Computed values

DFT-r2SCAN gives CuRh<sub>2</sub>Y<sub>3</sub> (space group P-3m1) a rigidity modulus of 40 GPa and a modulus of elasticity of 106 GPa. AFQMC on the volume (against r²SCAN) gives Mg<sub>2</sub>GeO<sub>4</sub> (space group Fd-3m) a relative AFQMC correction to the equilibrium volume of 0.2 %.